MGGAC run on Au2KP [I-42d, tetragonal], -0.75% biaxial strain parallel to (001) finished: hole conductivity effective mass (directional harmonic mean) = 0.296 m_0
TM run on Pt3SnS8 [C2/m, monoclinic], under biaxial strain of +2.4% in the (100) plane, other dimensions fixed finished: calculated band-gap energy = 0.82 eV
TPSS run on Li2Ba2AsBi [Amm2, orthorhombic] (remark: doubtful: it includes the strain energy of another functional's geometry) finished: E − E(P-6m2 ordering) = -1.004 meV atom⁻¹
DFT-HSE06 run on ZrCoSi [Pnma], -3% biaxial strain in the (100) plane finished: calculated band-gap energy = 0.00 eV
DFT-PBEsol run on Ga2CaS4 [I4/m, tetragonal] finished: formation energy from the elements = -1.08 eV/atom
DFT-PBEsol run on Cu2NiIr3 [P4mm, tetragonal] finished: formation energy from the elements = 0.08 eV/atom
SOGGA run on NiPt4Mn3 [Cmmm, orthorhombic] finished: density of states N(E) averaged over approximately EF ± 0.4 eV = 0.902 states/eV per atom, maximum site-projected spin moment = 3.473 μB
DFT-PBEsol run on Cu3MoTi3 [R3m, rhombohedral] finished: formation energy from the elements = 0.13 eV/atom
PBEsol0 run on C8H7ClO2Ru [P-1, triclinic], at 4 GPa finished: calculated minimum vertical band gap = 4.634 eV
DFT-PBEsol run on Cd2Au2La [I4/mmm, tetragonal] finished: formation energy from the elements = -0.53 eV/atom
GFN1-xTB (tight binding) run on BAl3P3As [P3m1, trigonal] finished: GH = 36.15 GPa, VRH-averaged elastic modulus E = 94.91 GPa, C11 = 131.7 GPa, C12 = 66.61 GPa, C13 = 45.70 GPa, C33 = 182.8 GPa
DFT (LDA) run on TeAsBr [P3m1] finished: hole conductivity effective mass (directional harmonic mean) = 0.703 m_0
HSE06+D3(BJ) run on C8H26Al2N4 [P-1, triclinic], at 6 GPa finished: CBM effective mass = 1.33 m_0
DFT-HSE06 run on YC [P-6m2] finished: average volume per atom = 16.6 Å^3/atom
SCAN+rVV10 run on Li3ClI2 [Imm2, orthorhombic] finished: hole conductivity effective mass (directional harmonic mean) = 1.113 m_0
DFT (LDA) run on Pd2PtGe4 [R-3m, rhombohedral] finished: density of states N(E) averaged over approximately EF ± 0.2 eV = 0.363 states/eV per atom
DFT-r2SCAN run on WNb2Hf2C5 [R3m, rhombohedral], ordered R3m structure with 10% unlike-atom pairs finished: mass density = 11.35 g/cc, ⟨dNN⟩ = 2.243 Å, unit-cell edge length a = 3.195 Å, lattice parameter c = 78.13 Å
PET-OMAD-S (machine-learned potential) run on AlPd6Sb [Amm2, orthorhombic] finished: transverse sound velocity vt of the polycrystalline aggregate = 2.447 km/s, ΘD (elastic) = 331.2 K
DFT-PBEsol run on H4Hg2N2BrCl [Pmm2, orthorhombic], -2.4% biaxial strain parallel to (001) finished: calculated band-gap energy = 2.39 eV
mTASK run on YAgSSe [P21], at 8 GPa finished: CBM effective mass = 0.47 m_0
DFT-PBEsol run on MoRb2OCl5 [I4mm, tetragonal], using the K2MoOCl5 cell parameters (remark: doubtful) finished: CBM effective mass = 1.58 m_0
SevenNet-0 (machine-learned potential) run on Sc3Au2Al2Zn2 [Cm] finished: GH = 23.39 GPa, VRH-averaged elastic modulus E = 64.59 GPa, Poisson's ratio from the Hill-averaged bulk and shear moduli = 0.381, longitudinal wave speed cL in a polycrystal = 4.111 km/s, transverse sound velocity vt of the polycrystalline aggregate = 1.805 km/s, ΘD (elastic) = 230.1 K
DFT-r2SCAN run on CoIrNi6 [P4/mmm, tetragonal] finished: density of states N(E) averaged over approximately EF ± 0.2 eV = 1.137 states/eV per atom, spin polarization near EF = -70.66 %, maximum site-projected spin moment = 2.021 μB
DFT-HSE06 run on Pd3V [P63/mmc, hexagonal], +0.75% biaxial strain parallel to (0001) finished: density of states N(E) averaged over approximately EF ± 0.2 eV = 0.510 states/eV per atom, spin polarization near EF = 52.49 %, maximum site-projected spin moment = 2.060 μB
DFT-HSE06 run on LiCsO8BrCl [R3m, rhombohedral] finished: calculated band-gap energy = 4.77 eV
DFT-PBEsol run on TiPd2Ag4 [C2/m], -0.5% uniaxial strain along [010] finished: average volume per atom = 15.8 Å^3/atom
EAM (force field) run on Fe2Co2Pt5Au3 [Cm] finished: B0 = 233 GPa
SCAN+rVV10 run on Sc6Mg2O [Fm-3m, cubic], -3% biaxial strain parallel to (110) finished: calculated band-gap energy = 0.00 eV
r²SCANh run on ZnHg3STe3 [R3m, rhombohedral], [11-20], [0001] shear strain component = +1.8% finished: calculated band-gap energy = 0.54 eV
PET-OMat-S (machine-learned potential) run on Pt4S [P-421c, tetragonal] finished: lowest optical-branch frequency at the BZ center (negative for an imaginary mode) = -52.11 cm^-1
SevenNet-l3i5 (machine-learned potential) run on TiMg6S8 [Fm-3m, cubic] finished: formation energy from the elements = -1.38 eV/atom
DFT-r2SCAN run on Ni2CuIn2 [P-3m1], +1.5% biaxial strain in the (0001) plane finished: average volume per atom = 16.1 Å^3/atom